First-principles data

Crystal & Symmetry & Method & Remark & Result & observed \\
\hline
K6Si2O7 & P2_1/c, no. 14 & r²SCAN & - & high-frequency relative permittivity 2.44; ε_ion 4.54; refraction index 1.56; optical birefringence 0.005; optical reflectivity at photon energies below Eg 0.048; electronic polarizability αe 19.7 Å³ per formula unit & - \\
rhombohedral perovskite caesium germanium iodide & - & HSE & - & high-frequency relative permittivity 6.34; refraction index 2.52; optical birefringence 0.032; optical reflectivity at photon energies below Eg 0.186; electronic polarizability αe 32.1 Å³ per formula unit & - \\
ZnGe(SO4)3 & R3c & r²SCAN & - & high-frequency relative permittivity 2.67; ε_ion 4.27; refraction index 1.63; optical birefringence 0.013; optical reflectivity at photon energies below Eg 0.058; electronic polarizability αe 18.1 Å³ per formula unit & - \\
BaCo2(P2O7)2 & P-1, no. 2 & r2SCAN+U and HSE06 & - & high-frequency relative permittivity 3.18; ε_ion 6.16; refraction index 1.78; optical birefringence 0.075; optical reflectivity at photon energies below Eg 0.079; electronic polarizability αe 28.1 Å³ per formula unit & - \\
strontium lutetium copper selenide SrLuCuSe3 & Cmcm, no. 63 & HSE & - & high-frequency relative permittivity 6.36; refraction index 2.52; optical birefringence 0.145; optical reflectivity at photon energies below Eg 0.187; electronic polarizability αe 21.8 Å³ per formula unit & - \\
rubidium scandium chloride Rb3ScCl6 & Fm-3m, no. 225 & r2SCAN and r2SCAN+rVV10 & has imaginary modes & high-frequency relative permittivity 2.50; refraction index 1.58; optical birefringence 0.000; optical reflectivity at photon energies below Eg 0.051; electronic polarizability αe 26.3 Å³ per formula unit; maximum polar LO phonon wavenumber 363 cm-1 & - \\
Ba2Ru3O10 & C2/m & HSE & - & high-frequency relative permittivity 6.85; refraction index 2.62; optical birefringence 0.940; optical reflectivity at photon energies below Eg 0.200; electronic polarizability αe 33.7 Å³ per formula unit & - \\
Ge3As2P & C2/m & r2SCAN and r2SCAN+rVV10 & - & high-frequency relative permittivity 12.3; ε_ion 0.86; refraction index 3.51; optical birefringence 0.220; optical reflectivity at photon energies below Eg 0.309; electronic polarizability αe 25.8 Å³ per formula unit & - \\
strontium silver fluoride SrAg2F6 & P2_1/m, no. 11 & HSE & - & high-frequency relative permittivity 2.87; refraction index 1.70; optical birefringence 0.331; optical reflectivity at photon energies below Eg 0.067; electronic polarizability αe 12.2 Å³ per formula unit & - \\
Cu3NbTeSe3 & R3m, no. 160 & HSE & - & high-frequency relative permittivity 6.70; refraction index 2.59; optical birefringence 0.062; optical reflectivity at photon energies below Eg 0.196; electronic polarizability αe 29.6 Å³ per formula unit & - \\
magnesium zinc phosphide Mg2ZnP2 & P3m1, no. 156 & r²SCAN & - & high-frequency relative permittivity 9.30; ε_ion 14.4; refraction index 3.05; optical birefringence 0.073; optical reflectivity at photon energies below Eg 0.256; electronic polarizability αe 16.0 Å³ per formula unit & - \\
C5H8ClN3 & C2/m, no. 12 & r2SCAN and r2SCAN+rVV10 & - & high-frequency relative permittivity 2.95; ε_ion 2.02; refraction index 1.72; optical birefringence 0.323; optical reflectivity at photon energies below Eg 0.070; electronic polarizability αe 15.0 Å³ per formula unit & - \\
dolomite-type barium titanium borate & - & HSE & - & high-frequency relative permittivity 3.55; refraction index 1.88; optical birefringence 0.194; optical reflectivity at photon energies below Eg 0.094; electronic polarizability αe 13.2 Å³ per formula unit & - \\
Sr4Ti3Nb2O15 & R-3m & r²SCAN & has imaginary modes & high-frequency relative permittivity 5.62; refraction index 2.37; optical birefringence 0.006; optical reflectivity at photon energies below Eg 0.165; electronic polarizability αe 43.9 Å³ per formula unit; maximum polar LO phonon wavenumber 933 cm-1 & - \\
Cs2MoO2S2 & P21/c & HSE & - & high-frequency relative permittivity 3.22; refraction index 1.79; optical birefringence 0.151; optical reflectivity at photon energies below Eg 0.081; electronic polarizability αe 20.0 Å³ per formula unit & - \\
Sr2NbVO6 & I4/m & r2SCAN+U and HSE06 & - & high-frequency relative permittivity 4.89; ε_ion 24.4; refraction index 2.21; optical birefringence 0.013; optical reflectivity at photon energies below Eg 0.142; electronic polarizability αe 16.8 Å³ per formula unit & - \\
bismuth tantalate & Pnna, no. 52 & r²SCAN & - & high-frequency relative permittivity 5.35; ε_ion 52.1; refraction index 2.31; optical birefringence 0.063; optical reflectivity at photon energies below Eg 0.157; electronic polarizability αe 11.8 Å³ per formula unit & - \\
orthorhombic neodymium cobaltate & Pnma, no. 62 & HSE & - & high-frequency relative permittivity 5.95; refraction index 2.44; optical birefringence 0.030; optical reflectivity at photon energies below Eg 0.175; electronic polarizability αe 8.01 Å³ per formula unit & - \\
barium hydride iodide & P4/nmm, no. 129 & HSE & - & high-frequency relative permittivity 4.19; refraction index 2.05; optical birefringence 0.001; optical reflectivity at photon energies below Eg 0.118; electronic polarizability αe 10.5 Å³ per formula unit & - \\
calcium gold tin selenide CaAu2SnSe4 & I222, no. 23 & HSE & - & high-frequency relative permittivity 6.75; refraction index 2.60; optical birefringence 0.399; optical reflectivity at photon energies below Eg 0.197; electronic polarizability αe 34.0 Å³ per formula unit & - \\
Sr2YNi2AlO7 & Ima2 & HSE & - & high-frequency relative permittivity 3.73; refraction index 1.93; optical birefringence 0.090; optical reflectivity at photon energies below Eg 0.101; electronic polarizability αe 19.0 Å³ per formula unit & - \\
ZrNI & R-3m & HSE & - & high-frequency relative permittivity 6.36; refraction index 2.52; optical birefringence 0.240; optical reflectivity at photon energies below Eg 0.187; electronic polarizability αe 9.67 Å³ per formula unit & - \\
TlAlSiO4 & Pnma, no. 62 & r²SCAN & - & high-frequency relative permittivity 3.13; refraction index 1.77; optical birefringence 0.031; optical reflectivity at photon energies below Eg 0.077; electronic polarizability αe 10.5 Å³ per formula unit; maximum polar LO phonon wavenumber 1196 cm-1 & TlAlSiO4 (phase not stated): refractive index 1.755 (at 589 nm, least principal value) \\
AlNb3(PO4)6 & R3 & r²SCAN & - & high-frequency relative permittivity 3.23; ε_ion 7.25; refraction index 1.80; optical birefringence 0.039; optical reflectivity at photon energies below Eg 0.081; electronic polarizability αe 47.9 Å³ per formula unit & - \\